Calculations on the gas-phase ligand-exchange reaction ScBr3 + SiH2I2 → ScBr2I + SiH2BrI with ωB97X-D3(BJ) yield a ΔS_rxn at 298 K and 1 bar of 14.2 J/(mol K) and a ΔZPE of reaction of 0.6 kJ mol⁻¹. Calculations on amorphous SnO2 with r²SCAN (remark: a learned potential made the glass; this method missed its lab check) yield a density of 6.41 g/cm³. With harmonic transition-state theory on rev-vdW-DF2, we obtain for the reaction NiCp(NO)* → Ni(cyclo[CCHCHCHCH])(NO)* + H* on Ni/Si-terminated NiSi(111) precovered with 2.6 H per nm² (periodic surface cell of 1.16 square nanometres) (remark: this method missed its lab check on clean surfaces' barriers; the layer rearranges into a higher form than its reference, and a lower one may exist; may be too fast, as any rise to the separated fragments isn't counted) a log10 of the forward rate constant in s⁻¹ at 200 °C of -1.6, a log10 of the forward rate constant in s⁻¹ at 300 °C of 1.0, a log10 of the forward rate constant in s⁻¹ at 400 °C of 2.8 and a log₁₀ of the reaction probability per gas-surface collision at 300 °C, without blocking by the layer of 0.0. With HSE06 on r²SCAN+rVV10 geometries, we obtain for an SnS-type monolayer of SiS (relaxed from a polar start) (remark: not checked against measurements; another form is lower than the polar one) a calculated E_g of 2.09 eV. Calculations on an O atom (of a hydroxyl; neighbours In at 2.22 Å (which has 6 O), In at 2.23 Å (6 O), In at 2.27 Å (6 O); H at 0.989 Å; 0.99 Å from the defect) at interstitial H (charge -1; as a hydroxyl; nearest metals In at 2.6 Å, In at 2.7 Å, In at 2.7 Å, In at 2.8 Å and In at 2.9 Å) in amorphous In-Ga-Zn oxide (In:Ga:Zn = 2:3:1) with r²SCAN (remark: not checked against measurements; a learned potential made the glass; it may ionize in a larger cell; metals trap two of the electrons, and in HSE06 such forms are almost never as stable as charge +1; includes a lasting rearrangement of the glass; without the cell's charged background, about 0.2 eV higher per unit of positive charge; with the core hole its sign may differ) yield an initial-state oxygen 1s core-electron binding energy minus its mean value in the film without defects of 0.16 eV and an initial-state ΔBE(O 1s) vs. the same atom without the defect of 0.60 eV. With GGA-PBEsol, we obtain for the band of the O-H stretch of hydrogen-bonded OH bonded to Si (the lower in wavenumber of 2 such; 4 modes per cell) at the reacting site before the step O-H* + HfCl4 → O-HfCl3* + HCl on α-quartz SiO2(0001) with 9.7 geminal SiOH/nm² (slab model with a cell area of 1.4 nm²) (remark: not checked against measurements; rough, from few k-points) an absolute IR intensity A per cell (E ∥ surface, both directions summed) of 8200 km/mol. Calculations on the etch step (*N)2(*NH)SiCl + HCl(g) → (*N)(*NH)SiCl2 + *NH (HCl breaking the Si-N back bond (to *N)) on β-Si3N4(0001) with 6.0 Cl and 6.0 NH per nm² (1.50 nm² cell) with r²SCAN+rVV10 (remark: the product is barely a minimum; charges from the smooth valence density) yield a total Bader charge Q of the gas-derived atoms in the adsorbed-product structure of -0.28 e. Calculations on an O atom (bonded to 1 Ga and 2 Zn; 3.02 Å from the defect) at interstitial H (charge +1; as a hydroxyl; nearest metals Zn at 2.4 Å, Zn at 2.4 Å, Zn at 2.6 Å, Ga at 2.7 Å and Zn at 2.7 Å) in amorphous Ga-Zn oxide (Ga:Zn = 1:1) with r²SCAN (remark: not checked against measurements; a learned potential made the glass; includes a lasting rearrangement of the glass; without the cell's charged background, about 0.2 eV higher per unit of positive charge; with the core hole its sign may differ) yield an initial-state oxygen 1s core-electron binding energy minus its mean value in the film without defects of -0.23 eV and an initial-state ΔBE(O 1s) vs. the same atom without the defect of -0.03 eV. With HSE, we obtain for an osmium substitutional on gallium in CuAu-I ordered InGaAs2 (atomically ordered alloy, global-minimum geometry for each charge state q) (remark: not checked against measurements) a relaxation volume ΔV_rel of the +1 charge state, Fermi energy at the valence band edge of -2.4 Å³, a relaxation volume in charge state +1 with the Fermi level at the conduction band minimum of 14.2 Å³, a strain derivative of the defect formation energy, dE_f/dε, for biaxial tension in the (001) plane, q = +1, E_F at the VBM of -19 meV/% and a dE_f/dε under uniaxial stress ∥ [100] (tetragonal setting, tensile ε > 0, charge state +1, E_F = E_VBM) of -9 meV/%. Calculations on the reaction CoCp2(g) → Co(s) + 5/3 C6H6(g) with RPBE//rev-vdW-DF2 (remark: this method missed its lab check, putting depositions too far uphill) yield an E_elec(products) − E_elec(reactants) of -1.89 eV, a reaction free energy at 200 °C with each gas at 1 bar of -2.16 eV, a reaction free energy at 300 °C with each gas at 1 bar of -2.22 eV and a reaction free energy at 400 °C with each gas at 1 bar of -2.28 eV. Calculations on a Zn atom (bonded to 4 O; 2.61 Å from the defect) at interstitial H (charge -1; as H on metal; nearest metals Zn at 1.7 Å, Zn at 1.7 Å, Zn at 2.6 Å, In at 2.6 Å and In at 3.3 Å) in amorphous ternary oxide containing indium and zinc in a mole ratio of 1 to 5 with r²SCAN (remark: not checked against measurements; a learned potential made the glass; usually not the lowest form at this charge; without the cell's charged background, about 0.2 eV higher per unit of positive charge; with the core hole its sign may differ) yield an initial-state zinc 1s core-electron binding energy minus its mean value in the film without defects of 0.12 eV and an initial-state ΔBE(Zn 1s) vs. the same atom without the defect of 0.08 eV. Calculations on the reaction Si-N + HBr → Si-Br + H-N of one molecule with one Si-N bond in Si4O5N2 in non-crystalline form (N bound to 3 Si is displaced from Si with 3 O and 1 N ligands, at a single representative 1.73 Å bond forming Si–N–Si angles of 111° and 117°) with PBE0-D3(BJ) on r²SCAN+rVV10 geometries (remark: a learned potential made the glass) yield a calculated HOMO–LUMO gap at Γ of the initial molecule-free cell of 6.73 eV and a calculated zone-center band gap of the supercell with the intact molecule next to the reaction site of 6.73 eV. Calculations on a nickel substitutional on zirconium in baddeleyite (zirconium oxide) (total magnetic moment 1 μB for q = -1 and 2 μB for q = -2) with HSE yield a (-1/-2) double acceptor level above the valence band of 1.40 eV and a (-1/-2) double acceptor level below the conduction band of 3.89 eV. Calculations on an O atom (bonded to 4 In; 3.75 Å from the defect) at interstitial H (charge -1; as a hydroxyl; nearest metals Ga at 2.5 Å, In at 2.6 Å, In at 2.6 Å, Ga at 2.6 Å and In at 3.1 Å) in amorphous In-Ga-Zn-O (In:Ga:Zn = 3:1:1) with r²SCAN (remark: not checked against measurements; a learned potential made the glass; metals trap two of the electrons, and in HSE06 such forms are almost never as stable as charge +1; without the cell's charged background, about 0.2 eV higher per unit of positive charge; with the core hole its sign may differ) yield an initial-state oxygen 1s core-electron binding energy minus its mean value in the film without defects of -0.08 eV and an initial-state ΔBE(O 1s) vs. the same atom without the defect of -0.05 eV. Calculations on a zirconium substitutional on aluminum complexed with a boron substitutional on aluminum in wurtzite aluminum nitride (charge +1, C1 symmetry, atom: the defect's B, with 4 N as neighbours) with r²SCAN (remark: the structure may be metastable in r2SCAN; the defect has a further local mode, which wasn't calculated) yield a largest wavenumber from the one-atom partial Hessian (rest of the lattice frozen) of 655 cm^-1, a middle principal Einstein frequency of the atom with the rest of the lattice held fixed of 617 cm^-1 and a lowest principal Einstein frequency of the atom with the rest of the lattice held fixed of 576 cm^-1. Calculations on the band of the torsion of OH bonded to Hf (one mode per cell) at the reacting site before the step O-H* + MoO2Cl2 → O-MoO2Cl* + HCl on amorphous HfO2 surface with 6.7 OH groups per nm² (slab model with a cell area of 1.2 nm²) with r²SCAN+rVV10 (remark: not checked against measurements; one small patch, and a learned potential made the glass) yield an out-of-plane IR intensity per cell of 28 km/mol. With ωB97X-D3(BJ), we obtain for the gas-phase ligand exchange MoO2I2 + Al(N(CH3)2)3 → MoO2(N(CH3)2)I + Al(N(CH3)2)2I a ΔS_TS (298 K, 1 bar, singlet, step 1 of 2, vs. separated reactants) of -214.5 J/(mol K) and a zero-point energy contribution to the transition-state enthalpy relative to the separated reactants (singlet pathway, step 1 of 2) of 9.5 kJ mol⁻¹. With TASK on r²SCAN geometries, we obtain for diamond (space group Fd-3m) doped with 3.12 at.% substitutional germanium on carbon sites (5.5×10²¹ atoms/cm³) (periodic charge-neutral doping, pristine r2SCAN lattice constants, SOC not included) (remark: not checked against measurements) a folding-corrected conduction band slope dE/dk relative to the undoped band's, at the energy one electron per dopant would fill up to of 0.97, a Bloch spectral weight of the unfolded CB where E_F would lie if each dopant donated one electron of 89 %, a fraction of conduction-band weight on germanium at the level one electron per dopant would fill to of 6.6 % and a CB weight on replaced host atom (undoped, at E_F for n = N_dopant) of 3.1 %. Calculations on a C atom (in C8H20N2Si; bonded to 3 H and C; C-C 1.52 Å) of reacted SiH2(NHtBu)2 (split into C8H20N2Si (on O and Ru) and 2 × H (on Ru)) on Ru(0001) slab with an ordered (2×2) overlayer of O adatoms in threefold hcp positions (¼ monolayer) (adsorbate coverage of 0.57 per nm²) with RPBE ΔSCF on r²SCAN+rVV10 geometries (remark: not checked against measurements; other products may be lower) yield a core-level C 1s binding-energy shift (relative to C bonded to 3 H and C in gaseous SiH2(NHtBu)2, after adding the adsorbate-free surface's work function) of -0.78 eV. Calculations on an O atom (neighbours Ga at 1.84 Å (which has 4 O), Zn at 2.01 Å (4 O), In at 2.11 Å (5 O); 3.6 Å from the defect) at an O vacancy holding one H (charge -1; as H on metal; the missing O was bonded to 4 Zn; nearest metals Zn at 1.8 Å, Zn at 1.9 Å, Zn at 2.1 Å, Zn at 2.1 Å and Ga at 3.5 Å) in amorphous In-Ga-Zn-O (In:Ga:Zn = 5:1:6) with r²SCAN (remark: not checked against measurements; a learned potential made the glass; it may ionize in a larger cell; metals trap two of the electrons, and in HSE06 such forms are almost never as stable as charge +1; without the cell's charged background, about 0.2 eV higher per unit of positive charge; with the core hole its sign may differ) yield an initial-state oxygen 1s core-electron binding energy minus its mean value in the film without defects of 0.14 eV and an initial-state ΔBE(O 1s) vs. the same atom without the defect of -0.75 eV. With GGA-PBEsol, we obtain for Mg diffusion along the coincidence interface of Al(111) with Ti-terminated TiN(111) (matched at 13:12 surface cells, rotated by 16.1°, TiN strained by -1.7% and -1.7%) (remark: the same calculation in r2SCAN missed its lab check; an idealized interface) an E_seg relative to the most stable bulk Al site (negative = bound) of -0.17 eV. Calculations on Al(N(CH3)2)Br* → Al(N(CH3)2)* + Br* on the Al-terminated D0_23-ZrAl3(110) surface with r²SCAN+rVV10//rev-vdW-DF2 (remark: this method puts whole depositions too far uphill) yield a reaction energy for separately adsorbed reactants and products of 0.37 eV. With harmonic transition-state theory on r²SCAN+rVV10//rev-vdW-DF2, we obtain for the reaction Rh(EtCp)(CO)2* → Rh(cyclo[C(CHCH3)CHCHCHCH])(CO)2* + H* on Rh(111) precovered with 7.6 CO per nm² (periodic surface cell of 1.57 square nanometres) (remark: the same calculation in rev-vdW-DF2 missed its lab check on clean surfaces' barriers; any barrier to entering the layer is left out; the slab's lower magnetic state isn't used; may be too fast, as any rise to the separated fragments isn't counted) a log₁₀ of the reaction probability per gas-surface collision at 300 °C, without blocking by the layer of 0.0. With HSE06 on r²SCAN+rVV10 geometries, we obtain for zinc blende AlN co-doped with 8.33% Be and 8.33% Ti on the cation sites (fully relaxed, single Al40Be4Ti4N48 SQS) (remark: not checked against measurements) a ΔE relative to wurtzite of 38.9 meV per formula unit.